Simulation summary

AM05 gives TaSbO₅ in I4mm (remark: doubtful: it includes the strain energy of another functional's geometry) a heat of formation of -1.71 eV atom⁻¹.
r²SCAN+rVV10 predicts that the lithium silver chloride LiAgCl₂ in R3̄m has a theoretical lowest direct bandgap of 3.544 eV.